| Compound | Symmetry | System | Method | Remark | Result |
|---|---|---|---|---|---|
| Mn$_{2}$Co(0 0 1) surface | I4$_{1}$/amd | film thickness 10.4 Å | PBEsol | not the ground state; doubtful: the cells may be in different spin or electronic states, so their differences needn't come from the stated change | electronic density of states near the Fermi level (within about 0.2 eV) 1.238 states/eV per atom; DOS spin polarization near E$_{F}$ 1.58 %; maximum atom-resolved spin moment 2.996 Bohr magnetons |
| Ag$_{8}$Ga(1 1 0) surface | I4/mmm | film thickness 12.1 Å | HSE06 | - | electronic density of states near the Fermi level (within about 0.2 eV) 0.259 states/eV per atom |
| Ca5LaN4 | C2/m | (100) surface, 22.7 Å film | PBEsol | - | electronic density of states near the Fermi level (within about 0.2 eV) 0.309 states/eV per atom |
| HfTiCu(1 0 1) surface | P4/mmm | film thickness 11.7 Å | PBEsol | - | electronic density of states near the Fermi level (within about 0.2 eV) 0.867 states/eV per atom |
| Ti$_{4}$AgZn(1 1 0) surface | P4/mmm | film thickness 8.3 Å | r²SCAN | - | electronic density of states near the Fermi level (within about 0.2 eV) 1.415 states/eV per atom |
| WMo$_{9}$ | P4/mmm | - | r²SCAN | doubtful | electronic density of states near the Fermi level (within about 0.2 eV) 0.583 states/eV per atom |
| TiVC | I-42d | (110) surface, 9.7 Å film | WC | - | electronic density of states near the Fermi level (within about 0.2 eV) 0.955 states/eV per atom |
| SrY$_{2}$Ni$_{4}$Ga$_{2}$(0 1 0) surface | C2/m | film thickness 4.1 Å | HSE06 | - | electronic density of states near the Fermi level (within about 0.2 eV) 0.383 states/eV per atom |